r2SCAN+rVV10 gives the etch step (*Si)2(*SiH)Si(NH2) + HCl(g) → (*Si)2SiCl(NH2) + *SiH2 (HCl breaking the Si-Si dimer bond) on Si(100)-(2×1), with one H on each dimer atom (1.18 nm² cell) (remark: this method missed its lab check on barriers; a higher saddle may lie on the way) a transition state energy E_TS referenced to the free reactants of 0.74 eV and a reverse barrier height of 1.77 eV.

rev-vdW-DF2 on r2SCAN+rVV10 geometries predicts that the reaction Si-N + CH3OH → Si-OCH3 + H-N of one molecule with one Si-N bond in a-SiOCN (11 at.% H, Si40O40N18C10H14 supercell) (arithmetic mean across 3 typical bonds) (remark: barely checked against measurements; the glass is a bond-switching model; probably about 0.2 eV too low, to judge by coupled cluster on molecules; at some sites the attacked bond doesn't fully break; at some sites a higher saddle may lie on the way) has a barrier height ΔE‡ relative to the infinitely separated molecule and glass of 2.17 eV and an E_a (from the molecule's lowest state next to the bond) of 2.45 eV.